First-principles data

At the LAK on r2SCAN geometries level, a Ga atom (bonded to 4 O; 2.54 Å from the defect) at interstitial H (charge -1; as H on metal; nearest metals Ga at 1.7 Å, In at 2.3 Å, Ga at 2.5 Å, Ga at 2.6 Å and Zn at 3.1 Å) in amorphous InGaZnO4 (cooled at 270 K/ps) (remark: such values missed their lab check; a learned potential made the glass; usually not the lowest form at this charge) shows a quadrupole coupling C_Q of ⁷¹Ga of -11.6 MHz.